Computed values

Compound	Symmetry	Theory	Formation energy [eV/atom]
triclinic Ag2S5Sb2	P-1	r2SCAN	-0.13